Simulation summary

tetragonal Mg-In compound Mg$_{4}$In [I4/m, No. 87] by DFT (r2SCAN) → ratio of absorption cross-section to particle volume for a small sphere suspended in water at wavelengths of 400 to 700 nm 5.3 μm²/μm³, ratio of absorption cross-section to particle volume for a small sphere suspended in water at wavelengths of 700 to 1350 nm 1.5 μm²/μm³